Al on Pt's site in a stack of amorphous HfO2 between Pt(111) electrodes, at interface 1 in the electrode's terminating plane, bound to 1 O + 9 Pt, defect density 9.9×10¹³ per cm²
functional: DFT-HSE06
remark: one site in one model; run without spin
qB(Al), the net Bader charge: 2.29 e

α-AlF3(01-12) at its fivefold-coordinated site, top Al atom (originally bonded to 5 F) carrying 1 THF, 1.92 nm² surface cell
functional: r2SCAN+rVV10
Bader atomic charge of Al: 2.66 e
overall QTAIM (Bader) charge of the ligands: 0.05 e
Al atom outward displacement: 0.26 Å
length of the shortest bond between Al and a surface atom: 1.79 Å
number of remaining Al–surface bonds: 5

surface-fluorinated α-Al2O3(0001), 15.3 F nm⁻², top Al atom (originally bonded to 3 O and 3 F), 1.37 nm² surface cell
functional: r2SCAN+rVV10
Bader atomic charge of Al: 2.62 e
length of the shortest bond between Al and a surface atom: 1.76 Å

HfO2 (P42/nmc), Al on Hf's site
functional: DFT-r2SCAN
Bader charge on Al for defect charge state q = +1: 2.59 e
Bader charge on Al for defect charge state q = -1: 2.58 e

alpha-quartz GeO2 (P3121), interstitial Al
functional: DFT-r2SCAN
Bader charge on Al for defect charge state q = +3: 2.59 e
Bader charge on Al for defect charge state q = +1: 2.59 e

Al occupying one Mo lattice site in an a-Al2O3 stack with Mo(110) top and bottom electrodes and excess O at an areal density of 6.2 nm⁻², distance to the outermost electrode plane 1.0 Å, interface 1, neighbours: 6 Mo, 3 O, sheet density 8.9×10¹³ cm⁻²
functional: DFT-HSE06
remark: one site in one model
qB(Al), the net Bader charge: 1.95 e

a-AlOF, top Al atom (originally bonded to 4 F and 2 O) carrying 2 Me2amd (the surface has 2 F fewer; Me2amd = N,N'-dimethylacetamidinate), for a reconstructed variant of the surface, lateral cell area 1.39 nm²
functional: r2SCAN+rVV10
remark: a state may be metastable; one site of one small amorphous model
Bader atomic charge of Al: 2.59 e
overall QTAIM (Bader) charge of the ligands: -1.60 e
Al atom outward displacement: 0.11 Å
length of the shortest bond between Al and a surface atom: 1.80 Å
number of remaining Al–surface bonds: 4

zinc-blende InAs (F-43m), Al on In's site
functional: r2SCAN+rVV10
Bader charge on Al for defect charge state q = 0: 2.06 e

Al substituting for S in free-standing monolayer 1T-SnS2
functional: DFT-HSE06
remark: the same atoms are lower as another defect; such sites, shapes and spins missed their lab check
net Bader charge of Al in the -1 charge state: 0.85 e
M_tot (spin only, q = -2): 1 μ_B
dNN(Al–Sn), q = -2: 2.71 Å
net Bader charge of Al in the -2 charge state: 1.01 e

Al on N's site in a stack of monoclinic ZrO2(010) between TiN(001) electrodes with 5.5 more O per nm², 2.0 Å from the electrode's outer plane at interface 1, at a site bonded to 5 Ti, 9.2×10¹³ per cm²
functional: DFT-PBEsol
remark: one site in one model; the defect moves or rebonds away from this site; includes another atom's leaving its site
qB(Al), the net Bader charge: 2.53 e

Al on Ti's site in a stack of amorphous HfO2 between Ti3AlC(001) electrodes, in the electrode's outer plane at interface 1, at a site bonded to 4 Al + 1 C + 1 O, 7.2×10¹³ per cm²
functional: DFT-PBEsol
remark: one site in one model
qB(Al), the net Bader charge: 1.34 e

wurtzite CdSe (P63mc), Al on Cd's site
functional: r2SCAN+rVV10
Bader charge on Al for defect charge state q = +1: 2.24 e

Al-for-N substitution in the TiN(001)/a-HfO2/TiN(001) stack (excess O: 5.2 nm⁻²), distance to the outermost electrode plane 0.7 Å, interface 1, neighbours: 1 Hf, 5 Ti, sheet density 8.6×10¹³ cm⁻²
functional: DFT-PBEsol
remark: one site in one model; the defect moves or rebonds away from this site; includes another atom's leaving its site
qB(Al), the net Bader charge: 2.00 e

WO3 (P21/c), Al on W's site
functional: DFT-r2SCAN
remark: this charge state isn't settled
Bader charge on Al for defect charge state q = +2: 2.61 e
Bader charge on Al for defect charge state q = +1: 2.61 e
Bader charge on Al for defect charge state q = 0: 2.62 e
Bader charge on Al for defect charge state q = -3: 2.62 e

Al substituting for Ti in an orthorhombic Hf0.5Zr0.5O2 capacitor with TiN(111) electrodes and 5.6 additional O atoms per nm², at interface 1 in the electrode's terminating plane, bound to 3 N + 3 O, defect density 6.3×10¹³ per cm²
functional: DFT-HSE06
remark: one site in one model; run without spin
qB(Al), the net Bader charge: 2.55 e